Computed values

| Compound | Space group | Case | Functional | Remark | Result |
|---|---|---|---|---|---|
| amorphous As2Se3 | - | one CO molecule, at one cell's bottleneck, centred 1.31 Å from the nearest atom of the undisturbed glass, closest contact O to As 2.96 Å | r2SCAN+rVV10 | a learned potential made the glass; a lower path may be missing | site-to-site jump distance across the barrier 2.6 Å; largest net host-atom displacement for the hop across the barrier 2.1 Å; ETS − E(shallower site) for that single hop at coarser settings 0.01 eV; single-hop migration barrier from the deeper site (coarser settings) 0.68 eV |
| an adlayer of AlCl on Rh(100) | - | 1.16 nm² cell | rev-vdW-DF2 | not checked against measurements; the surface itself rearranges | average binding energy per adsorbate at 12.9 per nm², with negative meaning bound -3.06 eV |
| amorphous phase of In-Ga-Zn-O with 1:4:1 cation stoichiometry | - | O atom (neighbours Ga at 1.93 Å (which has 4 O), Zn at 1.97 Å (4 O), In at 2.24 Å (5 O), In at 2.25 Å (4 O); 2.79 Å from the defect) at an O vacancy (charge 0; the missing O was bonded to 1 In and 2 Ga; nearest metals In at 1.1 Å, Ga at 1.5 Å, Ga at 3.2 Å, Ga at 3.3 Å and Ga at 3.4 Å), 1 eV smearing, energy calibration from the experimental ZnO peak position | r2SCAN with half a core hole | such values missed their lab check; a learned potential made the glass; includes a lasting rearrangement of the glass | O K-edge onset energy (σ = 0.25 Mb) 531.84 eV; centroid energy of the O K-edge absorption spectrum between 528 and 548 eV 538.80 eV; X-ray absorption peak energy Ep (O K edge, 1st of 3 peaks) 533.2 eV; hν at the 2nd of 3 O K-edge absorption maxima 538.4 eV; O K-edge photoabsorption peak location (no. 3 of 3) 541.4 eV |
| amorphous Ga2O3 (a-Ga2O3) | - | Ga atom (bonded to 5 O at 1.87 to 2.08 Å), defect-free quenched configuration #8 | HSE06 on r2SCAN geometries | such values missed their lab check; a learned potential made the glass | ⁷¹Ga quadrupolar coupling constant C_Q 30.5 MHz |
| zircon (ZrSiO4) | - | phosphorus-for-silicon substitution neighboring a vacant silicon site, charge 0, spin 1/2, about Cs symmetry, nucleus: Zr with 8 O at 2.11 to 2.27 Å, 4.83 Å from the atom with the most spin | HSE06 | the isotropic part is numerically unsure by about 3 MHz; the isotropic part lacks core polarization | ⁹¹Zr principal hyperfine coupling constant of smallest magnitude 0.45 MHz; zirconium-91 principal hyperfine coupling (intermediate in magnitude) 0.45 MHz; ⁹¹Zr hyperfine interaction tensor eigenvalue of greatest magnitude 0.52 MHz |
| ruthenium | P63/mmc, No. 194 | rhodium diffusion by exchange with a vacancy, substitutional on the Ru site, paired with V_Ru | r2SCAN | not checked against measurements | in-plane migration barrier, (001) plane 2.35 eV; upper limit on the migration energy for diffusion in all three dimensions 2.36 eV; energy of the highest solute–vacancy exchange transition state above the lowest-energy solute–vacancy pair 2.21 eV; solute–vacancy binding energy (positive = attractive) 0.12 eV |
| an O dangling bond (backed by one Si) with Cl in place of the O near the interface of amorphous SiO2 on monolayer MoS2 | - | 1.5 Å into the amorphous SiO2 from interface 1 | HISS | one site in one model; not checked against measurements | passivation reaction energy (negative if exothermic) exchanging atoms with Cl2 molecules and O2 molecules (Fermi level at mid-gap of monolayer MoS2) -0.24 eV |
| HfSiO4 | I41/amd | Si on Hf's site next to Y on Hf's site, charge 0, spin 1/2, about Cs symmetry, nucleus: O with 1 Si at 1.70 Å and 1 Y at 2.50 Å, with the most spin | r2SCAN on HSE06 geometries | a lower, rearranged state exists | ¹⁷O NQCC -12.5 MHz; integrated spin magnetization in the atom's Voronoi volume 0.761 electrons |